Calculated properties

| Formula | Symmetry | Case | Method | Remark | Result |
|---|---|---|---|---|---|
| Na2Si2O5 in non-crystalline form | - | reaction Na-O + H2 → Na-H + H-O of one molecule with one Na-O bond, at one 2.34 Å bond picked for a low transition state and for a low product, with the attacked Na bonded to 4 O, and the leaving O to 1 Si and 3 Na at angles of 101°, 104° and 135° to the bond, with the molecule beside it, before it reacts | r²SCAN+rVV10 | a learned potential made the glass | Bader charge on the attacked Na atom 0.89 e; leaving O Bader charge -1.63 e; QTAIM charge of the molecule's attacking H atom -0.03 e; Bader charge on the transferred H atom 0.01 e |
| monoclinic HfO2 | P21/c | Lu on the Hf site, charge -1, atom: O with 2 Hf at 2.00 to 2.08 Å and 1 Lu at 2.14 Å, 2.1 Å from the defect | r²SCAN ΔSCF | such values missed their lab check | oxygen 1s core-electron binding energy minus its value at the same site in the defect-free lattice -0.55 eV; O 1s BE shift referenced to the mean over O sites in the pristine host -0.79 eV; O 1s initial-state CLS vs. the equivalent site in defect-free bulk -0.59 eV; final-state term of the O 1s CLS (referenced to the equivalent site in the defect-free bulk) 0.04 eV |
| intermediate in the aqueous cleavage of the Ge-O bond of Ge(GeH3)(OH)2-OGeH3 (a cluster model of germanium's native oxide) by acid hydrolysis with H3O⁺ | - | 3 further explicit waters, etchant at 1 mol/L, associative path; at this point: adduct | ωB97M-V/SMD//B3LYP-D4 | - | bond order (Wiberg) of the Ge–O linkage to the departing fragment 0.48; partial charge on the central Ge from IAO population analysis 1.30 e; IAO charge on the leaving O -0.78 e |
| reaction ScCp2Cl* → ScCp2* + Cl* on Al/Sc-terminated Al3Sc(111) precovered with 10.3 Sc per nm² | - | supercell area of 2.03 nm² | optB88-vdW//rev-vdW-DF2 | the same calculation in rev-vdW-DF2 missed its lab check on clean surfaces' barriers; the program warned about an electronic state; an adsorbed state may be short-lived; it may split as it lands | activation energy from the adsorbed reactant 0.14 eV |
| hexagonal AlTa2C | P63/mmc | N interstitial, lowest-energy site, N coordinated by 3 Al and 2 Ta, N from NH3 with H2 as by-product | PBEsol on rescaled r²SCAN geometries | not checked against measurements | E_sol (no ZPE) -0.34 eV; heat of solution with the ZPE correction calculated in r2SCAN -0.74 eV |
| Au_Si point defect near the SiO2/Si(001) interface | - | Si side of interface 1, d = 3.6 Å | TASK | one site in one model | (0/-1) charge transition level above the Si VBM 0.28 eV |
| amorphous InZnO_x (In/Zn = 1/3) | - | Zn atom (bonded to 3 O and 1 H; to 4 O without the defect; 1.80 Å from the defect) at an O vacancy holding two H (charge +2; as one H on metal and a hydroxyl; the missing O was bonded to 4 Zn; nearest metals Zn at 1.9 Å, Zn at 1.9 Å, Zn at 2.1 Å, Zn at 3.2 Å and Zn at 3.4 Å) | HSE06 on r²SCAN geometries | such values missed their lab check; a learned potential made the glass | C_Q (e²qQ/h) of ⁶⁷Zn -19.6 MHz |
| amorphous InZnO_x (In/Zn = 5/1) | - | In atom (bonded to 5 O; 3.87 Å from the defect) at an O vacancy (charge +2; the missing O was bonded to 3 In; nearest metals In at 1.9 Å, In at 2.1 Å, In at 3.0 Å, In at 3.6 Å and In at 3.7 Å) | LAK on r²SCAN geometries | such values missed their lab check, which had only other elements; a learned potential made the glass; includes a lasting rearrangement of the glass | QCC C_Q for In-115 -179 MHz |
| the reaction (CH3)3CNH2* → CH3C(CH2)(CH3)NH2* + H* on Ru(0001) precovered with 7.9 CO per nm² | - | 1.02 nm² cell | harmonic transition-state theory on rev-vdW-DF2 | this method missed its lab check on clean surfaces' barriers; any barrier to entering the layer is left out; may be too fast, as any rise to the separated fragments isn't counted | log10(sr) at 300 °C, with sr the reactive sticking coefficient without blocking by the layer 0.0 |
| bare Ir(111) | - | C atom (bonded to N and 2 C, and to Ir of the surface; one of 2 alike) of intact adsorbed benzotriazole, coverage 0.98 per nm² | PBEsol ΔSCF on r²SCAN+rVV10 geometries | not checked against measurements | core-level C 1s binding-energy shift (relative to C bonded to N and 2 C in gaseous benzotriazole, a mean over 2 such atoms, after adding the adsorbate-free surface's work function) -0.50 eV |
| amorphous GaZnO_x (Ga/Zn = 1/1) | - | O atom (bonded to 1 Ga and 2 Zn; 3.52 Å from the defect) at an O vacancy (charge +2; the missing O was bonded to 1 Ga and 3 Zn; nearest metals Ga at 2.1 Å, Zn at 2.2 Å, Zn at 2.3 Å, Zn at 2.4 Å and Zn at 3.7 Å) | HSE06 on r²SCAN geometries | such values missed their lab check; a learned potential made the glass | ¹⁷O quadrupolar coupling constant C_Q 5.70 MHz |
| fragmentation SiClN(CH3)2(a) → N(CH3)2(a) + SiCl(a) on (210)-oriented HfSi with silicon termination (axis convention b < c < a) | - | - | harmonic transition-state theory on r²SCAN+rVV10//rev-vdW-DF2 | the same calculation in rev-vdW-DF2 missed its lab check on barriers | 200 °C forward rate constant, log10(k/s⁻¹) 2.0; 300 °C forward rate constant, log10(k/s⁻¹) 4.1; 400 °C forward rate constant, log10(k/s⁻¹) 5.5; common logarithm of the rate constant of the back reaction in s⁻¹ per site, at 300 °C and unit coverages 8.1 |
| Ta(CH3)3Cl* → Ta(CH3)2Cl* + CH3* on Al-terminated Al3Ta(110) with 2.9 C2H5 nm⁻² preadsorbed | - | supercell area of 1.4 nm² | harmonic transition-state theory on r²SCAN+rVV10//rev-vdW-DF2 | the same calculation in rev-vdW-DF2 missed its lab check on clean surfaces' barriers; the saddle has no imaginary mode on a rigid slab | 200 °C forward rate constant, log10(k/s⁻¹) 2.8; 300 °C forward rate constant, log10(k/s⁻¹) 4.7; 400 °C forward rate constant, log10(k/s⁻¹) 6.1; common logarithm of the rate constant of the back reaction in s⁻¹ per site, at 300 °C and unit coverages 4.1 |
| bare GaN (10-10) substrate | - | surface Ga atom (bonded to 3 N, and to C of the adsorbate; 0.1 Å above the adsorbate-free surface's top heavy atom) beside intact adsorbed C2H4, coverage 1.01 × 10¹⁴ cm⁻² | r²SCAN ΔSCF on r²SCAN+rVV10 geometries | its lab check passed, but had no case like this; its calibration, in a metal, may not carry over | EB(Ga 2p3/2) (adsorbate-free surface E_vac = 0, calibrated to one experimental line) 1121.64 eV |
| SnO2 in non-crystalline form | - | reaction Sn-O + HCl → Sn-Cl + H-O of one molecule with one Sn-O bond, attack on the Sn of an SnO6 unit at one 1.92 Å bond chosen for a low saddle point, leaving O shared by 2 Sn with a bridging angle of 140° | PBE0-D3(BJ) on r²SCAN+rVV10 geometries | the same calculation in r2SCAN+rVV10 missed its lab check on reaction energies; a learned potential made the glass; other bonds change too; the search is unsure in glasses with a metal; the molecule falls apart with no barrier; the attacked bond doesn't fully break | reaction energy ΔE referenced to the isolated molecule and the bare glass, negative if favorable -0.40 eV |
| ferroelectric o-phase (Pca21) ZrO2 (001) layer between two grounded Mo (110) contacts | - | single-domain, abrupt, 8 cation planes, bcc Mo strained to the film, polarization zero at cubic fluorite, top interface: 1/2 O out and 1/2 N in per outermost cation, polarization pointing at the top interface | LDA on r²SCAN+rVV10 geometries | the same calculation in HSE06 missed its lab check | EC − EF at the interface that the polarisation points away from 1.08 eV; electron Schottky barrier height with polarization pointing toward the interface 0.48 eV; hole Schottky barrier height with polarization pointing away from the interface 2.75 eV; φBp at the interface where P points from the film into the electrode 3.35 eV |